First-principles data

r2SCAN predicts that RhB (P63/mmc) has a formation energy of -0.43 eV per atom.
r2SCAN gives BiInO₄ (P2₁/c, #14) a formation energy of -1.30 eV per atom.
r2SCAN predicts that fluorite-type strontium dibromide has a net magnetic moment of 0.00 μB per atom.
LDA gives a (112̄0)-oriented AlSbO₃ surface (R3m, #160) a surface energy of 1.35 J/m².
r2SCAN, against HSE06's band edges predicts that the point defect Hᵢ in Zn₂GaO₂N (Cmc2₁, #36) has a formation energy of interstitial H⁺ at the valence-band top of -0.84 eV.
r2SCAN predicts that the (110) surface of A15 Nb3Sn (Pm-3n) (remark: on the first side of (110), next to Nb) has a barrier to splitting adsorbed H2O in r2SCAN of 0.24 eV, a transition-state energy for splitting H2O in r2SCAN of -0.894 eV and an energy of H2O's fragments side by side in r2SCAN of -3.20 eV.
r2SCAN predicts that HfTa4Mo5 (P4/mmm) has a theoretical band gap of 0.00 eV.
r2SCAN predicts that Rb₂Pb₂O₃ (I2₁3, #199) has a shear modulus of 12 GPa and a Young's modulus of 32 GPa.
r2SCAN+rVV10 gives PdTiTe₂ (P2₁/c, #14) a density of 6.84 g/cm³, an energy above competing phases of 32 meV/atom, a cohesive energy of 4.27 eV/atom and a states at Fermi level of 0.10 per eV per atom.
r2SCAN+U gives Ba₃V₂O₇ (I4/mmm, #139) a net magnetic moment of 0.00 μB per atom.
r2SCAN+rVV10 gives a (203̄)-oriented Ge₃SbTe₆ surface (P2₁/m, #11) a surface energy of 0.26 J/m².
HSE06 predicts that YSbSe₃ (Pnma, #62) has a theoretical least direct gap of 1.77 eV and a theoretical band gap with spin-orbit coupling of 1.59 eV.
r2SCAN0 gives ScHf₇O₁₆ (Fm3̄m, #225) a net magnetic moment of 0.00 μB per atom.
PBEsol predicts that TaNb₆Sb (Pm3̄, #200) has a mean energy of a set of vacancies of 3.30 eV.
r2SCAN predicts that RhCu₇ (Fm3̄m, #225) has a volume of 11.8 Å³ per atom.
HSE06 gives Bi₆MoO₁₂ (R3̄, #148) a theoretical least direct gap of 2.89 eV.
r2SCAN predicts that a neutral Cd vacancy in AgCd2GaS4 (Pmn21) (Cd-rich) has a formation energy of 3.92 eV.
r2SCAN predicts that Lu₂NiIn₂Sn₄ (Cmmm, #65) has a formation energy of -0.39 eV per atom.
r2SCAN+rVV10 gives the (001) surface of HfGeTe3 (Pnma) an ionization potential of 4.78 eV.
r2SCAN predicts that Mn4FeGe3 (P-31m) has a density of 7.39 g/cm³, an energy above competing phases of -6 meV/atom, a cohesive energy of 3.83 eV/atom and a states at Fermi level of 0.38 per eV per atom.
r2SCAN predicts that K₄CdAs₂ (R3̄m, #166) has a density of 2.59 g/cm³, an energy above competing phases of -50 meV/atom and a cohesive energy of 2.02 eV/atom.
Measurements on LiLuF4 (I41/a) find a band gap of 10.4 eV (scheelite, single crystal). HSE06 predicts that LiLuF4 (I41/a) has a theoretical band gap of 10.07 eV.
r2SCAN gives AlIrO₄ (P2₁/c, #14) a shear modulus of 129 GPa and a Young's modulus of 330 GPa.
r2SCAN predicts that TiCo₄Al₃ (I4/mmm, #139) has a volume of 11.8 Å³ per atom.